- C40 NbGe₂: DFT-r2SCAN ratio of absorption cross-section to particle volume for a small sphere suspended in water at wavelengths of 400 to 700 nm 7.6 μm²/μm³, ratio of absorption cross-section to particle volume for a small sphere suspended in water at wavelengths of 700 to 1350 nm 3.1 μm²/μm³
- PdAu₂Ga₃ [Pmc2₁, No. 26]: DFT-r2SCAN ratio of absorption cross-section to particle volume for a small sphere suspended in water at wavelengths of 400 to 700 nm 11 μm²/μm³, ratio of absorption cross-section to particle volume for a small sphere suspended in water at wavelengths of 700 to 1350 nm 3.5 μm²/μm³
- LuRu₃B₂ [P6/mmm, No. 191]: DFT-r2SCAN ratio of absorption cross-section to particle volume for a small sphere suspended in water at wavelengths of 400 to 700 nm 17 μm²/μm³, ratio of absorption cross-section to particle volume for a small sphere suspended in water at wavelengths of 700 to 1350 nm 4.5 μm²/μm³
- Li₂La₂Si₃ [Cmcm, No. 63]: DFT-r2SCAN ratio of absorption cross-section to particle volume for a small sphere suspended in water at wavelengths of 400 to 700 nm 12 μm²/μm³, ratio of absorption cross-section to particle volume for a small sphere suspended in water at wavelengths of 700 to 1350 nm 5.2 μm²/μm³
- Ba5SrZn6 [Cmmm]: DFT-r2SCAN ratio of absorption cross-section to particle volume for a small sphere suspended in water at wavelengths of 400 to 700 nm 38 μm²/μm³, ratio of absorption cross-section to particle volume for a small sphere suspended in water at wavelengths of 700 to 1350 nm 7.8 μm²/μm³
- Ti₄Sn₂C [I4/mmm, No. 139]: DFT-r2SCAN ratio of absorption cross-section to particle volume for a small sphere suspended in water at wavelengths of 400 to 700 nm 12 μm²/μm³, ratio of absorption cross-section to particle volume for a small sphere suspended in water at wavelengths of 700 to 1350 nm 5.9 μm²/μm³
- Ca₂Rh₅SnSi₂ [P4/mbm, No. 127]: DFT-r2SCAN ratio of absorption cross-section to particle volume for a small sphere suspended in water at wavelengths of 400 to 700 nm 20 μm²/μm³, ratio of absorption cross-section to particle volume for a small sphere suspended in water at wavelengths of 700 to 1350 nm 4.7 μm²/μm³
- Hf₄Pd₇Ga₆ [Im-3m, No. 229]: DFT-r2SCAN ratio of absorption cross-section to particle volume for a small sphere suspended in water at wavelengths of 400 to 700 nm 15 μm²/μm³, ratio of absorption cross-section to particle volume for a small sphere suspended in water at wavelengths of 700 to 1350 nm 5.1 μm²/μm³